[r2SCAN] (114) tetragonal Ge3 Ni2 Sc1 surface (I4/mmm), no spin: work function = 4.4 eV